Computed values

- tetragonal PbTiO3 (space group #99), -3.6% biaxial strain in the (110) plane: LDA (remark: doubtful: it includes the strain energy of another functional's geometry) strain energy per atom -12.90 meV per atom
- ordered Mg0.5Zn0.5O (space group #156), -3.6% biaxial strain in the (0001) plane, other dimensions held: PET-OMat-S (machine-learned potential) strain energy per atom 31.06 meV per atom, average in-plane stress (σ_xx + σ_yy)/2 (tensile > 0) -11.99 GPa